DFT results

crystal & case & theory & remark & Fermi level, counted upwards from the conduction band minimum, at which the ion takes two electrons and parts into a neutral O vacancy and a distant ion (charge +1) [eV] \\
\hline
F on O's site in amorphous InGaZnO4 (cooled at 270 K/ps) & at an O site originally bonded to Ga at 1.87 Å, Zn at 2.03 Å, Zn at 2.05 Å, In at 2.26 Å & DFT-r2SCAN & a learned potential made the glass; not checked against measurements; one site in one model; may include the glass's own relaxation; includes a lasting rearrangement of the glass & 0.83 \\